First-principles data

formula; symmetry; system; theory; total magnetic moment per atom [μ_B/atom]
InMnAgTe3; Cm; parallel spins; DFT-LDA; 0.8
rhombohedral perovskite CrLaO3; -; under biaxial strain of -3% in the (10-10) plane; mBJ; 0.0